| Formula | Symmetry | Functional | Interstitial Cu migration barrier along the lowest-energy path [eV] |
|---|---|---|---|
| Ca13Nb3Si8O36 | P1, No. 1 | r2SCAN (on a learned potential's structures, which DFT didn't relax again where its forces were small, with any size correction from that potential's own relaxations) | 0.566 |
| reidite (zirconium silicate) | I41/a, No. 88 | r2SCAN (on a learned potential's structures, which DFT didn't relax again where its forces were small, with any size correction from that potential's own relaxations) | 0.6 |
| lead zirconate | Amm2, No. 38 | r2SCAN (on a learned potential's structures, which DFT didn't relax again where its forces were small, with any size correction from that potential's own relaxations) | 1.169 |
| calcium pyrovanadate | P-1, No. 2 | r2SCAN (on a learned potential's structures, which DFT didn't relax again where its forces were small, with any size correction from that potential's own relaxations) | 0.9 |